* TiIr (Pm-3m): RPA@r²SCAN energy per atom referenced to the Cmmm structure 103.4 meV/atom
* V4C3 (R-3m): HSE12s (remark: doubtful: it includes the strain energy of another functional's geometry) energy per atom referenced to the Cmmm structure -7.22 meV/atom
* tantalum pentoxide (Cmmm), initialized in the P2/m phase: SevenNet-0+D3(BJ) (machine-learned potential) energy per atom referenced to the Cmmm structure 0.00 meV/atom